First-principles data

When Hf2La2O7 in #4 is calculated with SevenNet-0 (machine-learned potential), the volume is 14.4 A^3/atom.
When TaAs in #109 (under +1.8% shear between [110] and [001]) is calculated with HSEsol, the E_strain is 1.407 meV per atom and the tangential stress is 1.607 GPa.
We ran DFT-PBEsol on AlZnMg2 in #38 and found that its B_0 is 54 GPa.
We ran DFT-HSE06 on AlGa4BP6 in #156 and found that its formation energy from the elements is -0.40 eV atom⁻¹.
We ran HSE06+D3(BJ) on C6H4BrN3 in #43 and found that its calculated lowest direct bandgap is 4.206 eV and its m_h* (harmonic average over directions) is 4.562 m_e.
When ScBaP2O8 in #164 is calculated with GAM, the calculated electronic band gap is 0.00 eV.
When Cu2ZnSiTe3S in Pc is calculated with DFT-r2SCAN, the electron effective mass is 0.15 m_e.
We ran DFT-r2SCAN on In2Pt in #140 (cell parameters taken from RhIn2) and found that its B_0 is 90 GPa.
We ran PET-OMat-S (machine-learned potential) on Mo4Mn5CrCo2 in C2/m and found that its B_0 is 247 GPa.
When Mn2Au5Sb in #139 is calculated with SevenNet-0 (machine-learned potential), the volume is 18.3 A^3/atom.
We ran GW (G0W0@r2SCAN) on SiI3 in #148 and found that its calculated lowest direct bandgap is 5.208 eV.
We ran DFT-HSE06 on WAs in Pnma (+3% biaxial strain in the (001) plane, other dimensions held) and found that its calculated electronic band gap is 0.00 eV.